DFT results

r2SCAN+rVV10 predicts that ZnMe2 adsorbed on α-cristobalite SiO2(101) with 2.4 OSiMe3 and 2.4 OH per nm² (molecularly adsorbed at 0.61 per nm²) (remark: distant slab atoms move, so it may depend on the cell's size; one of several forms of this termination) has a deformation energy of the surface of 0.15 eV, a deformation energy of the adsorbate of 0.06 eV, an interaction energy of the deformed adsorbate and surface of -0.88 eV and a nonlocal dispersion term of the adsorption energy of -0.40 eV. r2SCAN+rVV10 predicts that HfCl$_4$ on a clean Si(111) slab with a (2×2) adatom–rest-atom structure (molecularly adsorbed at 0.65 per nm²) (remark: partly dissociated, with a bond stretched by over 18%; at best metastable, as a reacted form is lower in r2SCAN+rVV10) has a deformation energy of the surface of 0.34 eV, a deformation energy of the adsorbate of 2.78 eV, an interaction energy of the deformed adsorbate and surface of -4.34 eV, a nonlocal dispersion term of the adsorption energy of -0.43 eV, a zero-point energy change on adsorption of 0.01 eV and a highest harmonic wavenumber of the adsorbate of 385 cm-1. r2SCAN+rVV10 predicts that Ta(NtBu)(NEt2)3 adsorbed on hydroxylated α-Al2O3(0001), with 15.3 bridging OH per nm² (molecularly adsorbed at 0.73 per nm²) has a deformation energy of the surface of 0.01 eV, a deformation energy of the adsorbate of 0.08 eV, an interaction energy of the deformed adsorbate and surface of -1.28 eV and a nonlocal dispersion term of the adsorption energy of -0.93 eV. r2SCAN+rVV10 predicts that atomic Cl adsorbed on hydroxylated monoclinic HfO2(001), with 7.6 bridging OH per nm² (coverage 0.95 per nm²) has a deformation energy of the surface of 0.56 eV, an interaction energy of the deformed adsorbate and surface of -1.96 eV, a nonlocal dispersion term of the adsorption energy of -0.17 eV, a zero-point energy change on adsorption of 0.03 eV and a highest harmonic wavenumber of the adsorbate of 242 cm-1.